Calculated properties

| formula | space group | theory | density of states within about 0.2 eV of the Fermi level [states/eV per atom] |
|---|---|---|---|
| TaPtSe$_2$Te$_2$ | P2/m | DFT-LDA | 0.600 |